Computed values

ZrFe<sub>4</sub>Al (space group #216), (210) surface plane | DFT-r2SCAN | specific surface energy: 2.22 J/m2
rock-salt magnesium sulfide (space group #225), (100) surface plane | r²SCAN+rVV10 | specific surface energy: 0.63 J/m2
lanthanum dialuminide (LaAl<sub>2</sub>) (space group #191), (0001) surface plane | DFT-r2SCAN | specific surface energy: 1.21 J/m2
CaF2-type nickel disilicide, (311) surface plane, non-spin-polarized | DFT (LDA) | specific surface energy: 1.60 J/m2